First-principles data

## Ag2BiSbSe4 (110) surface in Imma, 8.6 Å film
DFT-PBEsol results
remark: doubtful
vacuum work function: 4.34 eV

## GePtSn (110) surface in F-43m, 6.6 Å film
PET-MAD-S 1.6 (machine-learned potential) results
surface energy per unit area: 0.82 J/m2

## AuHg3Pt4Zr in Fmm2
DFT-r2SCAN results
Hg–neighbour distance averaged over the 12 closest atoms: 2.961 Å

## RhCu4Al5, (110) film, about 9 Å thick ({310} on the underlying cubic axes), with Co for the outermost Cu
HSEsol results
remark: doubtful
vacuum work function: 4.19 eV

## V5Au in Cmmm, (100) surface, 8.7 Å film
DFT-PBEsol results
vacuum work function: 4.90 eV

## CdO3Zn2 (100) surface in I-4m2, 5.0 Å film
DFT-PBEsol results
calculated E_g (direct): 0.865 eV

## MgN2V (11-20) surface in R-3m, 5.8 Å film
PBEsol+DMFT results
maximum long-time d-shell magnetic moment in the paramagnetic phase: 0.627 μB
largest instantaneous d-shell magnetic moment: 1.722 μB
quasiparticle mass enhancement: 1.683

## Bi2Te3-type In2Te3 in R-3m, Ga substituting for In, 1 in 14
rVV10 results
density of states N(E) averaged over approximately E_F ± 0.4 eV: 0.400 states/eV per atom

## Ag2CoCu in Pmm2
DFT-r2SCAN results
remark: doubtful: the cells may be in different spin or electronic states, so their differences needn't come from the stated change
density of states N(E) averaged over approximately E_F ± 0.4 eV: 0.458 states/eV per atom
spin polarization P close to the Fermi level: -39.88 %
maximum atom-resolved spin moment: 2.061 μB

## AgS6Ti3 in P-31c, bromine on the sulfur site, 1 in 24
DFT-r2SCAN results
ΔE_sub: 0.08 eV

## Sr2In2O5 in C2/m, (100) surface, 19.2 Å film
mBEEF results
electron affinity: 2.31 eV

## tetragonal manganese mononitride, cobalt on the manganese site, 1 in 16
BEEF-vdW results
remark: doubtful: it includes the strain energy of another functional's geometry
ΔE_sub: 1.34 eV

## AlCoFe4 in P4/mmm, neutral antisite iron on the aluminum sublattice, 24-atom cell
DFT-PBEsol results
density of states N(E) averaged over approximately E_F ± 0.4 eV: 1.036 states/eV per atom
spin polarization P close to the Fermi level: 0.54 %
cell spin magnetic moment: 41.75 μB
maximum atom-resolved spin moment: 2.537 μB

## Sc7Cl12 in R-3, In substituting for Sc (6-fold site), 1 in 14
r2SCAN+SOC results
ΔE_sub: 2.19 eV

## CGe7 in P-43m, neutral germanium-site vacancy (next to 1 C), 32-atom cell
rSCAN results
density of states N(E) averaged over approximately E_F ± 0.4 eV: 0.229 states/eV per atom

## Ag4AlMg3 in R-3m, neutral antisite magnesium on the aluminum sublattice, 32-atom cell
DFT-PBEsol results
density of states N(E) averaged over approximately E_F ± 0.4 eV: 0.270 states/eV per atom

## In2N3Sc (10-10) surface in P-3m1, 8.5 Å film
r2SCAN+D3(BJ)-ATM results
vacuum work function: 5.14 eV

## Ga4In2P5Sb in Cm, neutral indium-site vacancy (next to 4 P), 36-atom cell
r2SCAN0 results
remark: doubtful
cell spin magnetic moment: 1 μB

## CoFe4Si (101) surface in P4/mmm, 10.6 Å film
N12 results
density of states N(E) averaged over approximately E_F ± 0.2 eV: 0.767 states/eV per atom
spin polarization P close to the Fermi level: -43.59 %
maximum atom-resolved spin moment: 2.806 μB

## CGa2NSc4 in P-3m1, neutral antisite gallium on the scandium sublattice (next to 3 N), 32-atom cell
DFT-r2SCAN results
density of states N(E) averaged over approximately E_F ± 0.4 eV: 0.369 states/eV per atom

## AuInSn in F-43m, neutral helium interstitial, 24-atom cell, from the pure elements
SevenNet-0 (machine-learned potential) results
ΔE_f: 0.38 eV

## chromium tetraphosphide (CrP4) in C2/c, (001) slab, 7.9 Å film
DFT-PBEsol results
remark: doubtful
vacuum work function: 5.18 eV

## CuPt (001) surface in I4_1/amd, 3.8 Å film
DFT-PBEsol results
vacuum work function: 5.45 eV

## Nb3Te4 in P6_3/m, gold on the niobium site, 8.33% Au
DFT-PBEsol results
density of states N(E) averaged over approximately E_F ± 0.4 eV: 0.451 states/eV per atom